Calculated properties

* [Ta(NO2)(OH)4(H2O)]⁰(aq), distorted octahedral, singlet, ligand bound by 1 O; ligand, in any protonation state: nitrite: B3LYP-D4/C-PCM with no outer waters bond length r(O-H) at the H bearing the most positive charge 0.972 Å, ZPE correction 224.2 kJ mol⁻¹, Ta coordination number 6
* aqueous [Ga(C2H4NO2)(H2O)4]²⁺ ion, octahedral, singlet, ligand bound by 1 O on N and 1 carbonyl O, protonated at amide N; ligand, in any protonation state: acetohydroxamate: B3LYP-D4/C-PCM with no outer waters bond length r(O-H) at the H bearing the most positive charge 0.974 Å, ZPE correction 446.1 kJ mol⁻¹, Ga coordination number 6
* aqueous [Bi(C2H5NO2)(OH)(H2O)3]²⁺ ion, distorted pentagonal pyramidal, singlet, ligand bound by 2 carboxyl O, protonated at amine N; ligand, in any protonation state: glycinate: B3LYP-D4/C-PCM with no outer waters bond length r(O-H) at the H bearing the most positive charge 0.973 Å, ZPE correction 440.4 kJ mol⁻¹, Bi coordination number 6
* aqueous [Ta(C5H7O2)(OH)4], octahedral, singlet, ligand bound by 2 carbonyl O; ligand, in any protonation state: acetylacetonate: B3LYP-D4/C-PCM with no outer waters bond length r(O-H) at the H bearing the most positive charge 0.968 Å, ZPE correction 425.4 kJ mol⁻¹, Ta coordination number 6